First-principles data

compound	case	theory	remark	result
amorphous Al2SiO5 network	reaction Si-O + H2O → Si-OH + H-O of one molecule with one Si-O bond, at one 1.61 Å bond picked for a low transition state, with the attacked Si bonded to 4 O, and the leaving O to 1 Si and 1 Al at an angle of 122° to the bond	rev-vdW-DF2 on r2SCAN+rVV10 geometries	barely checked against measurements; a learned potential made the glass; other bonds change too; probably about 0.2 eV too low, to judge by coupled cluster on molecules; the search is unsure in glasses with a metal; includes the molecule's move from another atom, where it may react more easily; the attacked bond doesn't fully break	activation barrier ΔE‡ referenced to the molecule's most stable precursor state at the bond 0.51 eV
the reaction Ru(C2H4)Cl(CO)3* → RuCl(CO)3* + C2H4* on Ru(0001)	-	r2SCAN+rVV10//rev-vdW-DF2	the same calculation in rev-vdW-DF2 missed its lab check; a ligand is bound by another atom than usual; only an estimate, as no saddle converged	forward activation barrier from the adsorbed reactant 0.95 eV